crystal & symmetry & case & method & CBM effective mass [m₀] \\
\hline
cubic cesium silver bismuth chloride & - & - & GLLB-SC & 0.37 \\
RbHg2ScTe4 & No. 23 & +2.25% shear strain between [010] and [100] & rev-vdW-DF2 & 0.44 \\